elemental silicon, substitutional Pt dopant complexed with the H interstitial, global-minimum configuration found for each charge state by hybrid DFT (HSE06) (remark: the spin is unsure; it may have changed its form) -> formation enthalpy change of the defect in charge state -1 with uniaxial loading along [110] to +1% strain, preferred orientation, Fermi energy at the valence-band edge -133 meV